Computed values

r2SCAN+rVV10 predicts that GaMe3 adsorbed on GaAs(110), with one OH on each top Ga and one H on each top As (non-dissociative adsorption, θ = 0.74 nm⁻²) (remark: not checked against measurements; the surface is metastable, as it has a lower form; at best metastable, as a reacted form is lower in r2SCAN+rVV10) has an adsorption energy (negative if bound) of -1.10 eV.
r2SCAN+rVV10//rev-vdW-DF2 gives Ru(C6H6)(chd) adsorbed on Al-terminated RuAl(100) precovered with 14.9 Al per nm² (1.61 nm² cell, chd: 1,3-cyclohexadiene) (remark: the same calculation in rev-vdW-DF2 missed its lab check on clean surfaces; the layer is metastable) an adsorption energy E_ads (negative = bound) of -0.81 eV and a coverage-induced change in adsorption energy from the clean surface (positive if weaker) of -0.14 eV.
r2SCAN+rVV10//rev-vdW-DF2 gives Mo(C6H6)2 adsorbed on NH-precovered Mo(321) with 10.8 NH per nm² (slab area 1.67 × 10⁻¹⁴ cm² per cell) (remark: the same calculation in rev-vdW-DF2 missed its lab check on clean surfaces; an adsorbed state may be short-lived; it may split as it lands) an adsorption energy E_ads (negative = bound) of -0.73 eV.
rev-vdW-DF2 gives HCN adsorbed on Si-terminated TaSi2(10-12) precovered with 7.9 Si per nm² (1.53 nm² cell) (remark: this method missed its lab check on clean surfaces) an adsorption energy E_ads (negative = bound) of -1.53 eV and a coverage-induced change in adsorption energy from the clean surface (positive if weaker) of 0.55 eV.
r2SCAN+rVV10//rev-vdW-DF2 gives Cu(Me-amd) adsorbed on Al-terminated θ-CuAl2(001) precovered with 2.2 Me-amd per nm² (1.83 nm² cell, Me-amd: N,N'-dimethylacetamidinate) (remark: the same calculation in rev-vdW-DF2 missed its lab check on clean surfaces; the surface itself rearranges; it may split as it lands; the layer has a lower arrangement that the search missed) an adsorption energy E_ads (negative = bound) of -4.83 eV.
rev-vdW-DF2 predicts that RhF6 adsorbed on silicon-terminated RhSi(011) with the MnP structure (lattice axes b < a < c) and a precoverage of 7.6 I per nm² (slab area 1.58 × 10⁻¹⁴ cm² per cell) (remark: this method missed its lab check on clean surfaces; the layer rearranges into a higher form than its reference, and a lower one may exist) has an adsorption energy E_ads (negative = bound) of -4.46 eV.
RPBE-D3//r2SCAN+rVV10 gives RuO4 adsorbed on bare Si0.5Ge0.5(100), with buckled dimers (p(2×2)) (coverage 0.82 per nm², intact) (remark: the same calculation in r2SCAN+rVV10 missed its lab check; not fully relaxed; partly dissociated, with a bond stretched by over 18%; the gap nearly closes, so it's sensitive to the cell and method; one random arrangement of the alloy; at best metastable, as a reacted form is lower in r2SCAN+rVV10) an adsorption energy (negative if bound) of -4.11 eV.
RPBE//rev-vdW-DF2 gives atomic Cl coadsorbed with a pre-existing CH3 adlayer (5.4 nm⁻²) on Si-terminated CoSi2(111) (slab area 1.12 × 10⁻¹⁴ cm² per cell) (remark: the same calculation in rev-vdW-DF2 missed its lab check on clean surfaces; the surface itself rearranges; the layer rearranges into a lower form than its reference) an adsorption energy E_ads (negative = bound) of -3.24 eV and a coverage-induced change in adsorption energy from the clean surface (positive if weaker) of -0.49 eV.
r2SCAN+rVV10//rev-vdW-DF2 predicts that WCl5 adsorbed at 3.2 N(CH3)2 nm⁻² precoverage on the Si-terminated tetragonal WSi2(112) surface (slab area 1.24 × 10⁻¹⁴ cm² per cell) (remark: the same calculation in rev-vdW-DF2 missed its lab check on clean surfaces) has an adsorption energy E_ads (negative = bound) of -1.95 eV and a coverage-induced change in adsorption energy from the clean surface (positive if weaker) of 1.25 eV.
rev-vdW-DF2 predicts that SiH(CH3)3 adsorbed on Ru(0001) precovered with 9.8 O per nm² (1.02 nm² cell) (remark: this method missed its lab check on clean surfaces) has an adsorption energy E_ads (negative = bound) of -1.37 eV.
HSE06-D3//r2SCAN+rVV10 predicts that PH3 adsorbed on chlorinated α-Al2O3(0001), with 5.1 terminal Cl and 5.1 bridging OH per nm² (coverage 0.73 per nm², intact) (remark: not checked against measurements) has an adsorption energy (negative if bound) of -0.51 eV.
HSE06-D3//r2SCAN+rVV10 gives CO2 adsorption on fluorinated rutile-phase SnO2(110) (4.7 F_t and 4.7 F_br per nm²) (non-dissociative adsorption, θ = 0.78 nm⁻²) (remark: not checked against measurements; depends on the slab's thickness) an adsorption energy (negative if bound) of -0.29 eV.
rev-vdW-DF2 gives MoOCl4 adsorbed on Cl-precovered (7.4 nm⁻²) Si-terminated Mo3Si(110) (slab area 1.35 × 10⁻¹⁴ cm² per cell) (remark: this method missed its lab check on clean surfaces; the layer rearranges into a higher form than its reference, and a lower one may exist) an adsorption energy E_ads (negative = bound) of -1.12 eV.
RPBE//rev-vdW-DF2 gives H2O adsorbed on the Al-terminated NiAl(100) surface (remark: the same calculation in rev-vdW-DF2 missed its lab check) an adsorption energy E_ads (negative = bound) of -0.51 eV.
r2SCAN+rVV10//rev-vdW-DF2 gives Al(CH3)2Cl(ads) on (Al,Co)-terminated CoAl(110) with preadsorbed Al (14.3 nm⁻²) (slab area 0.91 × 10⁻¹⁴ cm² per cell) (remark: the same calculation in rev-vdW-DF2 missed its lab check on clean surfaces; it may split as it lands; the slab's lower magnetic state isn't used) an adsorption energy E_ads (negative = bound) of -1.78 eV.
RPBE//rev-vdW-DF2 predicts that Ni(acac)2 adsorbed on Ni/Si-terminated NiSi(111) precovered with 7.8 Ni per nm² (1.54 nm² cell, acac: acetylacetonate) (remark: the same calculation in rev-vdW-DF2 missed its lab check on clean surfaces) has an adsorption energy E_ads (negative = bound) of -0.25 eV and a coverage-induced change in adsorption energy from the clean surface (positive if weaker) of -0.25 eV.
r2SCAN+rVV10//rev-vdW-DF2 gives N2 on Cl-precovered Ir(111) (7.8 Cl/nm²) (slab area 1.03 × 10⁻¹⁴ cm² per cell) (remark: the same calculation in rev-vdW-DF2 missed its lab check on clean surfaces; the layer rearranges into a higher form than its reference, and a lower one may exist; the search may have missed a lower arrangement of the layer) an adsorption energy E_ads (negative = bound) of -0.42 eV and a coverage-induced change in adsorption energy from the clean surface (positive if weaker) of 0.36 eV.
r2SCAN+rVV10//rev-vdW-DF2 predicts that H2 adsorbed on Si-terminated NiSi2(111) precovered with 13.0 Si per nm² (1.15 nm² cell) (remark: the same calculation in rev-vdW-DF2 missed its lab check on clean surfaces) has an adsorption energy E_ads (negative = bound) of -0.06 eV and a coverage-induced change in adsorption energy from the clean surface (positive if weaker) of -0.02 eV.
HSE06-D3//r2SCAN+rVV10 predicts that trisilylamine adsorbed on Si(111), with one Cl on each top Si atom (non-dissociative adsorption, θ = 0.87 nm⁻²) (remark: not checked against measurements) has an adsorption energy (negative if bound) of -0.46 eV.
HSE06-D3//r2SCAN+rVV10 predicts that iPrOH adsorbed on hydroxylated monoclinic HfO2(001), with 7.6 bridging OH per nm² (non-dissociative adsorption, θ = 0.95 nm⁻²) (remark: not checked against measurements) has an adsorption energy (negative if bound) of -1.21 eV.
HSE06-D3//r2SCAN+rVV10 gives AsH3 adsorbed on monolayer WSe2 (freestanding) (non-dissociative adsorption, θ = 0.66 nm⁻²) (remark: not checked against measurements) an adsorption energy (negative if bound) of -0.35 eV.
r2SCAN+rVV10 predicts that MeOH adsorbed on amorphous Si3N4 with 4.3 F and 4.3 NH per nm² (non-dissociative adsorption, θ = 0.86 nm⁻²) (remark: not checked against measurements; one small patch, and a learned potential made the glass; the surface is metastable, as it has a lower form) has an adsorption energy (negative if bound) of -0.71 eV.
r2SCAN+rVV10//rev-vdW-DF2 gives CH4 adsorbed on the Si-terminated NbSi2(10-12) surface precovered with 15.6 Si atoms/nm² (slab area 1.53 × 10⁻¹⁴ cm² per cell) (remark: the same calculation in rev-vdW-DF2 missed its lab check on clean surfaces; an adsorbed state may be short-lived; the layer has a lower arrangement that the search missed; the layer is metastable) an adsorption energy E_ads (negative = bound) of -0.21 eV and a coverage-induced change in adsorption energy from the clean surface (positive if weaker) of -0.07 eV.
r2SCAN+rVV10//rev-vdW-DF2 predicts that SiCl2I2 adsorbed on Si-terminated HfSi(210) (axes b < c < a) (remark: the same calculation in rev-vdW-DF2 missed its lab check; a pose with a barely broken bond is lower; some starts fell apart, so it may be short-lived) has an adsorption energy E_ads (negative = bound) of -2.21 eV and a formation energy referenced to gas-phase HCl, SiH4, HI and H2 of -5.20 eV.